Sr(OH)2·H2O (Pmc21): calculated and measured properties

Formation energy
- expt.: -302.3 kcal/mol for Sr(OH)2(H2O), or -1.639 eV/atom (formation enthalpy, 298 K)
- calculated, r2SCAN+rVV10: -1.678 eV/atom
- calculated, PBE+D3(BJ): -1.618 eV/atom
- calculated, MACE-MPA-0+D3(BJ) (machine-learned potential): -1.774 eV/atom
- calculated, r²SCAN: -1.638 eV/atom